Computed values

crystal, space group, case, functional, remark, result
Ta2WPt, Ama2, -, PET-OMAD-S (machine-learned potential), -, G_VRH 90.49 GPa; Young's modulus (Voigt–Reuss–Hill average) 241.9 GPa; highest Γ-point phonon frequency of the simulation cell 257.1 cm⁻¹; mixing enthalpy with respect to Pm-3n W3Pt and Pm-3n Ta3Pt -8.143 meV/atom; νH 0.337; polycrystalline longitudinal elastic wave velocity vl 4.428 km/s
YNiGa, Pnma, -, PBEsol, -, electronic density of states near the Fermi level (within about 0.4 eV) 0.673 states/eV per atom
CoSbO4, C2/c, -, PBEsol+DMFT, -, largest long-lived d-shell local moment in the paramagnetic state 2.090 μB; maximum short-time (τ = 0) d-shell moment 2.248 μB
Au6AgSn5, Pm, "Zn_Ag defect, 1 out of 4", HSE06, -, electronic density of states near the Fermi level (within about 0.4 eV) 0.299 states/eV per atom
ordered W0.375Mo0.625, Im-3m, "V_Mo^{×} defect (next to 2 Mo and 6 W), periodic cell with 32 atoms", HSE06, -, electronic density of states near the Fermi level (within about 0.4 eV) 0.396 states/eV per atom
AgCu7, Cmmm, "V_Ag^{×} defect, Cu-rich limit, 32-atom supercell", BEEF-vdW, doubtful: it includes the strain energy of another functional's geometry, energy of formation 0.93 eV
PbCrO4, I41/a, -, OFR2, -, direction-averaged hole mass mh (harmonic mean) 0.961 m_e
Co2PtCu2, Immm, -, r²SCAN, -, electronic density of states near the Fermi level (within about 0.2 eV) 0.768 states/eV per atom; spin polarization P close to the Fermi level -58.97 %; largest single-site spin moment (m_max) 1.992 μB